DFT results

HSE06 gives PdInNiSn2 (space group P3m1) a frequency of the lowest Γ-point optical mode (negative values denote imaginary frequencies) of 57.61 cm^-1. r²SCAN predicts that LaAgTe (space group P4/nmm) (+1.5% uniaxial strain along [100], other dimensions held) has an electronic density of states near the Fermi level (within about 0.2 eV) of 0.220 states/eV per atom, a strain energy of 1.580 meV/atom and a σ_uniaxial (tensile > 0) of 1.133 GPa.